rhombohedral AuO₃Ta (R3̄c) was studied in N12, where its volume equals 12.0 Å³/atom.